DFT results

a-InGaZnO<sub>4</sub>, Zn atom (bonded to 4 O; 3.29 Å from the defect) at interstitial H (charge -1; as H on metal; nearest metals In at 1.9 Å, Zn at 2.1 Å, Ga at 2.1 Å, Zn at 2.3 Å and In at 3.1 Å) by LAK on r²SCAN geometries (remark: such values missed their lab check; a learned potential made the glass; usually not the lowest form at this charge) → ⁶⁷Zn quadrupole coupling C_Q (eQV_zz/h) -31.7 MHz